compound, symmetry, case, theory, remark, result
V2Sn3S10, C2/m, -, rVV10, -, formation energy -0.64 eV/atom
MoO3-II, P2_1/m, "Ga_Mo, 1 in 8", r²SCAN, -, net spin moment of the cell 1 μB; largest spin moment on one atom 0.367 μB
trigonal Mg6Ag2Ga, P-3m1, "v_Mg^0 (next to 3 Ag, 1 Ga and 10 Mg), 36-atom cell", OFR2, -, density of states within about 0.4 eV of the Fermi level 0.312 states/eV per atom
Hg3Zn4Te7, Cm, "Al substituting for Zn (site 1 of 4), 1 in 12", GGA-PBEsol, doubtful, substitution energy 0.65 eV
CoGa2Al6, P-62m, "(10-10) surface, 17.8 Å film", PET-OMat-S (machine-learned potential), -, surface energy 0.83 J/m2
BeZn2SeTe2, P3m1, "(11-20) surface, 6.1 Å film", r²SCAN, -, surface energy 0.36 J/m2
orthorhombic YbAu3, Pmmn, -, HSE, doubtful, density of states within about 0.2 eV of the Fermi level 0.314 states/eV per atom
monoclinic GeN3Br, P2_1/m, -, DSH, -, calculated band gap 4.34 eV